{"formula": "amorphous InGaZnO4", "case": "O atom (bonded to 2 In and 1 Zn; 3.44 Å from the defect) at interstitial H (charge -1; as H on metal; nearest metals In at 1.7 Å, Ga at 2.4 Å, In at 2.6 Å, In at 3.1 Å and In at 3.2 Å)", "xc": "r2SCAN meta-GGA", "remark": "not checked against measurements; a learned potential made the glass; usually not the lowest form at this charge; without the cell's charged background, about 0.2 eV higher per unit of positive charge; with the core hole its sign may differ", "initial-state O 1s binding-energy shift (relative to its element's mean in the defect-free film) [eV]": -0.33, "initial-state O 1s binding-energy shift (relative to the same atom without the defect) [eV]": 0.13}